{"compound": "tetragonal SnP", "system": "(110) facet", "method": "r²SCAN+rVV10", "surface energy [J/m²]": 0.67}
{"compound": "Pd on Pt(111) at +2% strain and 240 °C", "method": "Our DFT code (PBE)", "lowest exchange energy with the second layer [eV]": -0.03, "CO adsorption energy [eV]": -1.89, "M-CO stretch of atop CO [cm⁻¹]": 465, "C-O stretch of atop CO [cm⁻¹]": 2058}
{"compound": "tetragonal ZrRb₄O₄", "space_group": "P4̄2₁c", "method": "DFT (r2SCAN)", "density [g/cm³]": 4.11, "energy above competing phases [meV/atom]": 32, "cohesive energy [eV/atom]": 4.39}
{"compound": "orthorhombic SnCs₂I₂Cl₂", "space_group": "Fmm2", "method": "r²SCAN+rVV10", "net moment [μB per atom]": 0.00}
{"compound": "monoclinic WScO₄F", "space_group": "C2/c", "method": "DFT (r2SCAN)", "volume [Å³ per atom]": 16.0}
{"compound": "SnSe with 10^19.58 sodium dopant atoms per cubic centimetre, synthesized at 520 °C with the anion share set to 1", "method": "VASP (PBEsol with hybrid band edges)", "log10 of the holes per cm³": 19.60, "log10 of the compensating charge per cm³": 14.89, "supersaturation [eV]": -0.187}
{"compound": "tetragonal CuTbAs₂", "space_group": "P4/nmm", "method": "DFT (r2SCAN)", "energy of formation [eV per atom]": -0.96}
{"compound": "tetragonal Zn₂TlLiS₄", "space_group": "I4̄", "method": "r²SCAN+rVV10", "energy of formation [eV per atom]": -0.86}
{"compound": "KLiNb2O6", "space_group": "P4mm", "system": "(100) surface", "method": "r²SCAN+rVV10", "semilocal ionisation energy [eV]": 4.54, "semilocal electron affinity [eV]": 2.27}
{"compound": "monoclinic SnB₂O₅", "space_group": "C2", "method": "DFT (r2SCAN)", "volume [Å³ per atom]": 16.4}
{"compound": "rhombohedral NbCaN₂", "space_group": "R3̄m", "method": "DFT (r2SCAN)", "density [g/cm³]": 5.53, "cohesive energy [eV/atom]": 5.90, "states at Fermi level [per eV per atom]": 0.41}
{"compound": "cubic Pt₃La", "space_group": "Pm3̄m", "system": "(221) facet", "method": "DFT (r2SCAN)", "surface energy [J/m²]": 0.99}
{"compound": "LaEuRu6B4", "space_group": "Pmmm", "method": "DFT (r2SCAN)", "volume [Å³ per atom]": 13.4}
{"compound": "tetragonal Sn₂VNb₄Ge", "space_group": "I4/mcm", "method": "DFT (r2SCAN)", "volume [Å³ per atom]": 17.8}
{"compound": "HfO2: monoclinic HfO2 with 1 Ag, 1 F and 1 H added, in charge state +2, structure f63fd0", "method": "Our DFT code (PBEsol)", "energy from the start [eV]": -1.12}
{"compound": "rhombohedral HfMgN₂", "space_group": "R3̄m", "method": "DFT (r2SCAN)", "density [g/cm³]": 8.54, "energy above competing phases [meV/atom]": 13, "cohesive energy [eV/atom]": 6.08}